Calculated properties

Al5Ti2 (100) surface in C2/m, d_slab = 17.0 Å by DFT-r2SCAN -> mean distance to the nearest neighbour 2.713 Å, distance between the film's outermost nuclei 14.96 Å, shortest distance between two atoms 2.629 Å
Li2O in Pnma, (010) surface, 9.3 Å film by DFT-HSE06 -> mean distance to the nearest neighbour 1.875 Å, distance between the film's outermost nuclei 8.467 Å, shortest distance between two atoms 1.803 Å
Ag2PtMg6 (10-10) surface in P-3m1, d_slab = 8.1 Å by DFT-r2SCAN -> mean distance to the nearest neighbour 2.717 Å, shortest distance between two atoms 2.625 Å
AlInO3 (11-20) surface in R3c, d_slab = 5.1 Å by DFT-HSE06 -> mean distance to the nearest neighbour 1.903 Å, distance between the film's outermost nuclei 4.295 Å, shortest distance between two atoms 1.823 Å
SnZrS4 in Cm, sheet, 2-layer slab by HSE06+D3 -> mean distance to the nearest neighbour 2.545 Å, height between the outermost atoms 9.059 Å, mean spacing of the layers 6.149 Å
ordered Ba0.5Ca0.5ZnSn (11-20) surface in P-3m1, d_slab = 9.3 Å by DFT-PBEsol -> mean distance to the nearest neighbour 2.864 Å, distance between the film's outermost nuclei 7.332 Å, shortest distance between two atoms 2.653 Å
Cu3Si in Pm-3m, (111) surface, 6.2 Å film by DFT-r2SCAN -> mean distance to the nearest neighbour 2.534 Å, distance between the film's outermost nuclei 4.243 Å, shortest distance between two atoms 2.525 Å
Ta4HfC5 (001) surface in I4/m, d_slab = 6.7 Å by DFT-r2SCAN -> mean distance to the nearest neighbour 2.165 Å, distance between the film's outermost nuclei 4.631 Å, shortest distance between two atoms 2.081 Å